DFT-PBEsol predicts that Ti₅NbSb₂ in P-4m2 has a D(E) averaged from about 0.4 eV below to about 0.4 eV above EF of 1.379 states/eV per atom.

r2SCAN+rVV10 predicts that the point defect Mn_{Cu} in Rh₂CuSi in Fm-3m (1 of 8 replaced) has a D(E) averaged from about 0.4 eV below to about 0.4 eV above EF of 0.369 states/eV per atom, a spin polarization around the Fermi energy of -0.49 %, a total spin moment ms of the cell of 5.163 μB and a largest atomic spin magnetic moment of 3.912 μB.

DFT-HSE06 gives Ta₂NbW₅Ge₂Si₁₄ in Amm2 (close dopant pair) (remark: doubtful: it includes the strain energy of another functional's geometry) an E_int of the pair (< 0 for attraction) of 0.031 eV.

DFT-r2SCAN gives the point defect Hg_{Ga} (site 2 of 2) in VGa₃ in I4/mmm (1 of 27 replaced) a unit cell dimension a of 3.709 Å, a c-axis length of 8.483 Å, a mean dopant-site bond length (CN = 12) of 2.796 Å and an atomic volume change ΔΩ/Ω0 of 1.417 %.

DFT-PBEsol gives CoAgCu₅ in I4mm a D(E) averaged from about 0.4 eV below to about 0.4 eV above EF of 0.563 states/eV per atom, a spin polarization around the Fermi energy of -49.61 % and a largest atomic spin magnetic moment of 1.624 μB.

DFT-r2SCAN gives the neutral point defect Bi_{S} in AuBiOS in Cmme (32-atom host supercell, chemical potentials taken from the elemental phases) (remark: doubtful: the cell's symmetry or starting geometry may have kept it from a lower structure) an energy of formation of 2.5 eV.

DFT (LDA) gives the neutral point defect Ti_{Pd} (14-fold site) in Ti₃Pd₄ in R-3 (cell size N_atoms = 28) a D(E) averaged from about 0.4 eV below to about 0.4 eV above EF of 1.190 states/eV per atom.

HISS predicts that the (11-20) face of PbTe in P6₃/mmc (film thickness 9.0 Å) has a calculated Eg^dir of 1.642 eV. Experiment gives bulk PbTe (rocksalt, Fm-3m) a smallest direct gap of 0.32 eV (300 K).

DFT-PBEsol predicts that the point defect Mn_{Ru} (13-fold site) in NbRu₃Si₂ in P4/mmm (1 of 12 replaced) has a D(E) averaged from about 0.4 eV below to about 0.4 eV above EF of 0.560 states/eV per atom.

PBEsol+DMFT gives the (010) surface of Mn2Co3Si in Cmmm (6.0 Å film) a max. long-lived d moment (PM state) of 3.676 μB and a maximum equal-time d-shell moment of 3.809 μB.

DFT-PBEsol gives the (0 1 0) face of PbSnSTe in Cm (film thickness 4.3 Å) a surface energy of 0.2 J/m².

N12 predicts that the (10-10) face of MgAu₂AgAl₂ in P-3m1 (film thickness 15.5 Å) (remark: doubtful: it includes the strain energy of another functional's geometry) has a surface energy of 1.3 J/m².

r2SCAN+SOC predicts that Ca₂PtAu in P4/mmm has a ΔEf of -0.9 eV atom⁻¹.

DFT-PBEsol predicts that the (100) surface of YIr4Ge6 in I-42m (9.9 Å film) has a surface energy of 1.9 J/m².

DFT-HSE06 gives the (100) surface of ScMnSi in P4/nmm (5.6 Å film) (remark: doubtful) a WF of 3.8 eV.

DFT-r2SCAN predicts that the point defect Sc_{Mo} in scheelite-type SrMoO₄ in I4₁/a (1 of 4 replaced) has a unit cell dimension a of 5.478 Å, a c-axis length of 11.97 Å, a mean dopant-site bond length (CN = 4) of 1.995 Å and an atomic volume change ΔΩ/Ω0 of 2.003 %.

DFT-HSE06 predicts that Sc₂Ga₃AlN₆ in C2/m has a calculated largest gap near EF of 2.931 eV and a calculated energy gap between occupied and unoccupied states of 2.931 eV.

DFT (LDA) gives Ti₆Si₂CF₆ in P-31m (remark: doubtful: it includes the strain energy of another functional's geometry) a ΔEf of -2.1 eV atom⁻¹.

MS1 gives a (001) film of TiMoAl4 (about 12 Å thick ({001} on the underlying tetragonal axes)) a net magnetization of 0.0 μ_B/atom.

DFT (LDA) predicts that a neutral As vacancy (site 4 of 4) in a sheet of GeAs2 (48-atom cell) has a calculated energy gap between occupied and unoccupied states of 0.170 eV.

r2SCAN+rVV10 predicts that the neutral point defect V_{O} (site 2 of 6) in Sc₃ZrO₆ in P2₁/m (40-atom host supercell, chemical potentials taken from the elemental phases) has an energy of formation of 7.3 eV.

rev-vdW-DF2 gives La₄Sn₃PbO₄ in I4mm an average volume per atom of 23 Å3/atom.

DFT-PBEsol gives the (0 0 1) face of Mn₃Co₂ in C2/m (film thickness 11.6 Å) (remark: doubtful) a net magnetization of 0.5 μ_B/atom.

LDA+U predicts that the point defect Pb_{Tl} in HCuTlSeO₅ in P2₁/m (1 of 4 replaced) (remark: not the ground state) has a calculated energy gap between occupied and unoccupied states of 0.000 eV.

MACE-MPA-0 (machine-learned potential) gives AgCrTe₂ in R-3m an average volume per atom of 28 Å3/atom.

DFT-HSE06 gives Be₃ZnO₄ in I-42m a calculated largest gap near EF of 6.379 eV and a calculated energy gap between occupied and unoccupied states of 6.379 eV.

DFT-HSE06 predicts that the neutral point defect V_{Cd} in MgCdSTe in Pmm2 (cell size N_atoms = 32) has an average nearest-neighbor outward relaxation at the defect site of -0.269 Å and a maximum change in position of a host atom of 0.774 Å.

DFT-r2SCAN gives the (10-10) surface of FeCo5 in P-62m (11.1 Å film) a D(E) averaged from about 0.2 eV below to about 0.2 eV above EF of 0.884 states/eV per atom, a spin polarization around the Fermi energy of -76.33 % and a largest atomic spin magnetic moment of 2.758 μB.

DFT-HSE06 predicts that the point defect Nb_{Ge} in α-cristobalite GeO₂ in P4₁2₁2 (1 of 8 replaced) (remark: doubtful: it includes the strain energy of another functional's geometry) has a substitution energy E_sub of -1.0 eV.

PET-MAD-S 1.6 (machine-learned potential) gives the (1 1 0) face of BaSn₂Te₃ in Pmc2₁ (film thickness 8.2 Å) a surface energy of 0.3 J/m².

DFT-r2SCAN predicts that BaZn3Ga in I4mm has a D(E) averaged from about 0.4 eV below to about 0.4 eV above EF of 0.519 states/eV per atom.

PET-MAD-S 1.6 (machine-learned potential) predicts that ZrNb₂MoN₄ in P3m1 has a G_Hill of 157.5 GPa, a VRH Young's modulus of 389.7 GPa, a C11 of 462.0 GPa, a C12 of 173.3 GPa, a C13 of 104.8 GPa and a C33 of 532.2 GPa.